DFT (LDA) run on TaWC2 (space group C2/m), -1.5% biaxial strain in the (001) plane finished: volume = 10.3 Å³/atom
DFT-r2SCAN run on Rb (space group Im-3m) finished: density of states within about 0.2 eV of the Fermi level = 0.826 states/eV per atom, mean Fermi velocity = 8.177 10⁵ m/s
PET-OMat-S (machine-learned potential) run on orthorhombic HfSnO4 (space group Cmmm) (remark: without LO-TO splitting) finished: highest zone-center phonon = 737 cm-1
PET-OMat-S (machine-learned potential) run on rhombohedral PbSi5N8 (space group R-3m), +4.5% equibiaxial strain in (0001), other strain components zero finished: energy relative to the unstrained cell = 68.58 meV/atom, mean in-plane stress, positive in tension = 23.01 GPa
DFT-PBE run on orthorhombic RuNi (space group Cmmm) finished: formation energy = 0.36 eV/atom
DFT-PBE run on cubic RuW7 (space group Im-3m) finished: density of states within about 0.2 eV of the Fermi level = 0.710 states/eV per atom
PET-OMat-S (machine-learned potential) run on Hf5CN4 (space group I4/m) finished: elastic constant C44 = 125.2 GPa, Poisson's ratio (Hill average) = 0.251, longitudinal speed of sound in a polycrystal = 5.790 km/s, transverse speed of sound in a polycrystal = 3.340 km/s, elastic Debye temperature = 484.2 K
PBEsol+SOC run on BaIn2Al2 (space group Imm2) finished: density of states within about 0.2 eV of the Fermi level = 0.270 states/eV per atom
DFT (LDA) run on MnP-type NiSi (space group Pnma) finished: formation energy = -0.62 eV/atom [measured: formation enthalpy -20.6 kcal/mol (298 K)]
PBE+D3(BJ) run on trigonal ZrSnO4 (space group P-3m1), biaxial ε_∥ = -0.75%, (0001) plane finished: theoretical band gap = 2.33 eV
PET-OMAD-S (machine-learned potential) run on hexagonal ordered Na0.5Li0.5S (space group P6_3/mmc) finished: formation energy = -0.90 eV/atom
DFT-r2SCAN run on SrPbSn2O6 (space group P4/mmm) (remark: doubtful) finished: mean distance to the nearest neighbour = 2.199 Å, lattice constant c = 8.137 Å